Calculations on carbon on the nitrogen site (C_N) (next to 2 Hf and 4 Ti) in HfTi₅N₆ (P-1) (1 of 12 replaced) with DFT-r2SCAN (remark: doubtful: it includes the strain energy of another functional's geometry) yield a substitutional energy of 1.55 eV.
With DFT-PBE, we obtain for the (100) surface of AgCuIn4 (I422) (10.3 Å film) an average nearest-neighbor distance of 2.778 Å, a slab thickness d between the centres of the outermost atoms of 8.811 Å and a shortest nearest-neighbor distance of 2.736 Å.
Calculations on a sheet of 3R-NbS2 (R3m) (3 layers) with optB88-vdW yield a cleavage energy Ecl of 0.48 J/m^2.
With r²SCAN+D3(BJ), we obtain for chlorine on the selenium site (Cl_Se) (site 4 of 5) in Pt₃TeSe₅ (P3m1) (20% Cl substitution) an average DOS within approximately ±0.4 eV of the Fermi level of 0.417 states/eV per atom.
Calculations on a MnFe(110) slab (P4/mmm) (film thickness 8.6 Å) with DFT-PBEsol (remark: doubtful) yield an average nearest-neighbor distance of 2.372 Å, a slab thickness d between the centres of the outermost atoms of 6.743 Å and a shortest nearest-neighbor distance of 2.345 Å.
With PBE+D3(BJ), we obtain for a neutral interstitial hydrogen atom (Hᵢ) in ordered GaTe₀.₂₅Se₀.₂₅S₀.₅ (P3m1) (calculated in a cell of 32 atoms) a largest displacement magnitude among host-lattice atoms of 0.747 Å.
When undoped BeSe (adamantine, F-43m) is measured, the band gap is 4.3 eV (300 K). With PBE0, we obtain for a neutral selenium interstitial (Seᵢ) in B3 BeSe (calculated in a cell of 32 atoms) a calculated largest spacing between adjacent energy levels near the Fermi level of 3.252 eV and a calculated E_gap (HOMO-LUMO) of 3.252 eV.
Calculations on Ca₃Ag₃SbPAs (P-6) with DFT-r2SCAN (remark: doubtful: it includes the strain energy of another functional's geometry) yield a Ca₃Ag₃P₂As–Ca₃Ag₃Sb₂As mixing energy (P31m endmembers as reference) of 13.02 meV/atom.